Within DFT-r2SCAN, BaEuCu2Ga4 (Amm2) is found to have a mixing enthalpy with respect to Cmcm BaCuGa2 and Cmcm EuCuGa2 of 29.24 meV per atom, a ν (Hill average) of 0.297, a speed of sound (longitudinal, polycrystalline) of 3.643 km s⁻¹, a transverse sound velocity v_t of the polycrystalline aggregate of 1.958 km s⁻¹ and a Debye temperature from elastic constants of 234.3 K.